NiAuBi2 in P-3m1 | DFT-r2SCAN | volume: 22.5 Å³ per atom